DFT results

1. amorphous HfO2 with 6.7 F atoms/nm², Al atom (bonded to 3 C, and to O of the surface) of intact adsorbed AlMe3, adsorbed at an areal density of 0.84/nm²: HSE06 ΔSCF on r2SCAN+rVV10 geometries (remark: its lab check passed, but had no case like this; one small patch, and a learned potential made the glass; the surface is metastable, as it has a lower form; its calibration, in a metal, may not carry over) Al 2p3/2 BE (vs. E_vac of the adsorbate-free surface, one-point calibration to experiment) 78.23 eV
2. Al(CH3)2* fragmentation step giving Al(CH3)* + CH3* on an Rh(100) slab: rev-vdW-DF2 (remark: this method missed its lab check; the saddle is mainly another motion than the bond's breaking) forward activation barrier from the adsorbed reactant 0.06 eV